First-principles data

| compound | space group | system | functional | calculated VBM–CBM gap [eV] |
|---|---|---|---|---|
| LaScTa2O8 | C2 | -3% biaxial strain in the (100) plane, other dimensions held | RS-DDH | 5.9 |